We ran DFT-r2SCAN on the (11-20) surface of ferroelectric LiNbO3 [R3c] and found that its γ_surf is 1.19 J/m².

When orthorhombic LaInO3 [Pnma] is calculated with perturbation theory (r2SCAN), the AMSET input high-frequency relative permittivity is 4.5.

We ran DFT-r2SCAN on N4Ta2Y [Cmcm] and found that its D_calc is 10.30 g/cm³, its E_compound − E_competing phases is -85 meV/atom, its atomisation energy per atom is 7.14 eV/atom and its density of states at the Fermi energy is 0.16 per eV per atom.

We ran DFT-r2SCAN on Zr8O2N3 [R-3m] and found that its D_calc is 6.91 g/cm³, its E_compound − E_competing phases is 106 meV/atom, its atomisation energy per atom is 6.79 eV/atom and its density of states at the Fermi energy is 0.46 per eV per atom.

We ran Boltzmann equation in r2SCAN+U on K2NiO2 [I4/mmm] (temperature: 300, grain: 1) (remark: without scattering by spins) and found that its r2SCAN+U BTE lattice thermal conductivity κ_lat at 300 K, averaged over x, y and z is 3.78 W/m-K, its lattice thermal conductivity along the least conductive direction at 300 K (BTE, r2SCAN+U) is 3.27 W/m-K, its lattice thermal conductivity anisotropy κ_max/κ_min at 300 K (r2SCAN+U, BTE) is 1.47 and its orientationally averaged lattice thermal conductivity κ_lat including grain-boundary scattering (d = 1 nm, T = 300 K, r²SCAN+U, BTE) is 0.662 W/m-K.

We ran r2SCAN's bands fitted to HSE06's (without spin-orbit coupling) on PtSeSn [P213] (temperature: 600, bands: hse06, carriers: holes, doping: 19) and found that its HSE06 energy gap E_g of the underlying band structure is 0.77 eV.

When a (101)-oriented surface of Er2GaS [Cmcm] is calculated with r2SCAN+rVV10, the work function is 3.40 eV.

We ran DFT-r2SCAN on a (001)-oriented surface of AlTe4Y5 [I4/m] and found that its γ_surf is 0.51 J/m².

When SeTl2 [P-3m1] is calculated with HSEsol, the ΔE_f is -0.36 eV/atom. Experiment gives SeTl2 (phase not stated) a formation enthalpy of -94.1 kJ/mol, or -0.325 eV/atom (298.15 K).

When the (221) surface of Rh [Pm-3m] is calculated with DFT-r2SCAN, the γ_surf is 0.27 J/m².

When TaW2 [P63/mmc] is calculated with DFT-r2SCAN, the width of the photon-energy range with indefinite permittivity is 0.00 eV, the chroma √(a*² + b*²) is 3, the perceptual lightness L* is 79, the a* value is 0.00, the colour coordinate b* is -3 and the smallest principal value of ħω_p is 3.42 eV.

We ran r2SCAN with the coupling to phonons on C3Nb2Ti [C2/m] and found that its γ (r2SCAN, with SOC correction if any) is 7.57 mJ/(mol K²).